ScReNi4 (space group No. 216) / LDA (VWN) / magnetic moment per atom: 0.3 μ_B/atom
BaSrLaRuO6 (space group R3), -1.5% uniaxial strain along [11-20] / r²SCAN+rVV10 (remark: not the ground state) / magnetic moment per atom: 0.3 μ_B/atom